Calculated properties

## Ti<sub>6</sub>FeZn (I4/mmm)
r2SCAN results
volume scaling exponent of the magnetic moment: 6.06
bulk modulus (K): 103 GPa

## Ti6ZnBi (Pm-3)
r2SCAN results
volume scaling exponent of the magnetic moment: 3.95
bulk modulus (K): 102 GPa